DFT results

compound; space group; system; theory; remark; result
rhombohedral CuAg3; R-3m; -; GGA-PBEsol; -; minimum optical phonon frequency ω_min at the Γ point (imaginary modes negative) 59.70 cm-1
rhombohedral Mo3NbTi2N6; R3; B substitutional on N (site 1 of 2), site fraction 1/24; HSE; -; substitutional energy 1.95 eV
BaYIn2; P4/mmm; (110) surface, 11.0 Å film; DFT-LDA; -; electronic density of states near the Fermi level (within about 0.2 eV) 0.647 states/eV per atom
triclinic Al3In2PAs4; P1; Te substitutional on P, site fraction 1/4; r2SCAN+SOC; doubtful: it includes the strain energy of another functional's geometry; substitutional energy 1.43 eV